[PBEsol on r2SCAN+rVV10 geometries] a shorted capacitor of wurtzite Al0.67Sc0.33N (0001) between Mo(110) electrodes, 8 cation planes thick, ordered alloy with zigzag chains of the rarer cation, bcc Mo strained to fit the film, single domain, with Ti in place of the metal of the electrode's first plane at its top interface (remark: not checked against measurements; an interface reacted): difference between the polarities in the two interfaces' mean electron barrier (polarized up minus down) = -0.05 eV
[RPBE on r2SCAN+rVV10 geometries] short-circuited TiN(111)/Al0.67Sc0.33N(0001)/TiN(111) capacitor with a wurtzite film and Ti-terminated electrodes, 8 cation planes thick, ordered alloy with zigzag chains of the rarer cation, rock-salt TiN strained to fit the film, abrupt single-domain model, with 1/3 N removed and 1/3 O added for each outermost cation at its top interface (remark: not checked against measurements; the electrode is strained by up to 5.6%): difference between the polarities in the two interfaces' mean electron barrier (polarized up minus down) = -0.35 eV, energy difference between the polarities (polarized up minus down) = -0.60 J/m²
[RPBE on r2SCAN+rVV10 geometries] MFM capacitor at V = 0 (film: Pca21 Hf0.5Zr0.5O2 (001), both electrodes: Mo (110)), 8 cation monolayers, chemically ordered alloy, epitaxially strained bcc Mo, ideal abrupt monodomain, nonpolar reference cubic fluorite, W substituted for the electrode metal in the plane next to the film at the top interface (remark: not checked against measurements): difference between the polarities in the two interfaces' mean electron barrier (polarized up minus down) = 0.21 eV, energy difference between the polarities (polarized up minus down) = -0.23 J/m²